Computed values

orthorhombic CsCuHfS₃ [No. 62] / DFT-r2SCAN / net magnetic moment μ 0.00 μB per atom
orthorhombic Rb₂NiO₃ [No. 63] / DFT-r2SCAN / net magnetic moment μ 0.00 μB per atom